Simulation summary

Task: estimate the DFT (r2SCAN) result for tetragonal Mg1 Mn1 Se2 (space group P4̄m2, No. 115) (at a pressure of 6 GPa).
Answer: maximum spin magnetic moment on a single atom 4.259 μ_B